Simulation summary

According to HISS, an O vacancy near the interface of amorphous Al2O3 on β-Ga2O3(-201) (2.6 Å into the amorphous Al2O3 from interface 2, at a site bonded to 3 Al) (remark: one site in one model; a metastable level in HSE06; includes a wider rearrangement of the stack; not converged with the cell's size; a lower structure may be missing; the same calculation in HSE06 missed its lab check) has a (+2/+1) trap energy level above the β-Ga2O3 valence band (ET − EV) of 5.24 eV.